Calculated properties

- amorphous InGaZnO4 (a-InGaZnO4), O atom (bonded to 1 In, 2 Ga and 1 Zn; to 1 In and 2 Ga without the defect; 3.91 Å from the defect) at an O vacancy holding one H (charge +1; as H on metal; the missing O was bonded to 1 Ga and 2 Zn; nearest metals Ga at 1.7 Å, Zn at 2.2 Å, Zn at 2.3 Å, Ga at 3.2 Å and Ga at 3.4 Å): LAK on r2SCAN geometries (remark: such values missed their lab check; a learned potential made the glass) ¹⁷O QCC (C_Q) -3.09 MHz